Calculated properties

1. Cu3InO6 (space group C2/m), Hg_{Cu} (4-fold site), 1 in 9: r2SCAN lattice parameter along the a axis 6.982 angstrom, lattice parameter b 9.764 angstrom, unit cell dimension c 3.154 angstrom, avg. dopant–NN distance (4 neighbors) 1.969 angstrom, ΔV_atom/V_atom 3.317 %
2. Sn2Bi10Se9O12 (space group Amm2), middle pair: r2SCAN lattice parameter along the a axis 8.417 angstrom, lattice parameter b 11.81 angstrom, unit cell dimension c 13.03 angstrom, closest separation of the Sn atom pair 4.209 angstrom
3. Co2Pd3 (space group R-3m): r2SCAN lattice parameter along the a axis 2.694 angstrom, unit cell dimension c 32.25 angstrom
4. In5N2As2Sb (space group Cm): PBEsol lattice parameter along the a axis 13.33 angstrom, lattice parameter b 3.980 angstrom, unit cell dimension c 10.01 angstrom